First-principles data

compound & space group & theory & remark & result & expt. \\
\hline
BeSiN2 & Pmc21 & HSE06 & - & theoretical direct gap E_g^dir 5.77 eV & - \\
monoclinic HfV2O7 & P2_1/c & HSE06 & - & theoretical direct gap E_g^dir 4.15 eV & - \\
orthorhombic YTaSb2O7 & C222_1 & HSE06 & - & theoretical direct gap E_g^dir 3.23 eV & - \\
rhombohedral ordered ZnTe0.25S0.75 & R3m & HSE06 & - & theoretical direct gap E_g^dir 1.20 eV; theoretical E_g (with SOC) 0.88 eV & - \\
Cs11Sb3O13 & P-1 & HSE06 & - & theoretical direct gap E_g^dir 2.29 eV & - \\
δ-CaTeO3 & - & HSE06 & - & theoretical direct gap E_g^dir 4.80 eV & - \\
monoclinic CsThAgPo3 & P2_1/m & HSE06 & - & theoretical direct gap E_g^dir 1.22 eV; theoretical E_g (with SOC) 0.72 eV & - \\
Nb3I7 & Cmce & HSE06 & - & theoretical direct gap E_g^dir 0.96 eV; theoretical E_g (with SOC) 0.92 eV & - \\
BiGa(BO3)2 & R-3 & HSE06 & - & theoretical direct gap E_g^dir 5.69 eV; theoretical E_g (with SOC) 4.40 eV; D_calc 6.21 g cm⁻³ & - \\
monoclinic B3AsO6 & C2 & HSE06 & - & theoretical direct gap E_g^dir 6.49 eV & - \\
orthorhombic CaTa2O6 & Pnma & HSE06 & - & theoretical direct gap E_g^dir 5.15 eV & - \\
monoclinic CaHf4N6 & P2/m & HSE06 & - & theoretical direct gap E_g^dir 2.54 eV; theoretical E_g (with SOC) 2.33 eV & - \\
rhombohedral Tl3Mo4O12 & R-3 & r2SCAN+U & - & theoretical direct gap E_g^dir 2.68 eV & - \\
MnPdTeO6 & P-31c & HSE06 & - & theoretical direct gap E_g^dir 2.78 eV; D_calc 6.10 g cm⁻³; decomposition energy (negative if stable) 27 meV/atom & - \\
Hg2Nb2O7 pyrochlore & - & HSE06 & - & theoretical direct gap E_g^dir 2.69 eV; theoretical E_g (with SOC) 1.99 eV & band gap 1.8 eV (n-type electrode) \\
monoclinic Li4Ca3Si2N6 & C2/m & HSE06 & - & theoretical direct gap E_g^dir 3.60 eV & - \\
orthorhombic CaSn2GeO7 & Cmcm & HSEsol & - & theoretical direct gap E_g^dir 3.60 eV; theoretical E_g (with SOC) 3.44 eV; D_calc 6.32 g cm⁻³; decomposition energy (negative if stable) 41 meV/atom & - \\
tetragonal Ba2HgSe2 & P4/nmm & HSE06 & - & theoretical direct gap E_g^dir 1.67 eV; theoretical E_g (with SOC) 0.64 eV & - \\
orthorhombic Al2CS & Pmc2_1 & HSE06 & - & theoretical direct gap E_g^dir 3.47 eV & - \\
orthorhombic NaLaSb2O7 & Imma & HSE06 & - & theoretical direct gap E_g^dir 0.62 eV & - \\
rhombohedral Sc2Hf3Ir3Cu2Sn2Sb3 & R3m & HSE06 & - & theoretical direct gap E_g^dir 1.29 eV & - \\
rhombohedral KSbO3 & R-3 & PBE0 & - & theoretical direct gap E_g^dir 5.65 eV; D_calc 4.49 g cm⁻³ & - \\
monoclinic ErTaO4 & C2/c & HSE06 & 4f levels left out & theoretical direct gap E_g^dir 5.91 eV & - \\
hexagonal AlAsO3 & P6_322 & HSE06 & - & theoretical direct gap E_g^dir 5.55 eV & - \\
monoclinic AgVO4 & C2/c & r2SCAN & - & theoretical direct gap E_g^dir 1.45 eV & - \\
tetragonal BaTiO3 & - & HSE06 & - & theoretical direct gap E_g^dir 3.77 eV & smallest direct gap 3.05 eV (tetragonal, single crystal, 298 K, from k^2 extrapolation, optical absorption edge) \\
NaCdAlP2 & P2/m & HSE06 & - & theoretical direct gap E_g^dir 2.02 eV & - \\
trigonal B2PoF6 & P3_1 & HSE06 & - & theoretical direct gap E_g^dir 2.29 eV & - \\
orthorhombic Ba2SnS4 & Pnma & HSE06 & - & theoretical direct gap E_g^dir 3.17 eV; theoretical E_g (with SOC) 3.17 eV & - \\
tetragonal Ga3I & I-42d & r2SCAN+rVV10 & - & theoretical direct gap E_g^dir 0.99 eV & - \\
triclinic Co4Sc3Cr2V3O16 & P1 & HSE06 & - & theoretical direct gap E_g^dir 2.90 eV & - \\
Li24V8O31(O2) & Cm & HSE06 & - & theoretical direct gap E_g^dir 4.60 eV & - \\